| Formula | Space group | System | Theory | Remark | Base-10 logarithm of the number of vacancies per host atom needed to bind half of the bromine atoms at 100 °C | Base-10 logarithm of the number of vacancies per host atom needed to bind half of the bromine atoms at 400 °C | Base-10 logarithm of the number of vacancies per host atom needed to bind half of the bromine atoms at 800 °C |
|---|---|---|---|---|---|---|---|
| Ti2N | P42/mnm | Br trapped at a vacancy of Ti | r2SCAN+rVV10 on rescaled r2SCAN geometries | not checked against measurements | -48.8 | -27.1 | -17.1 |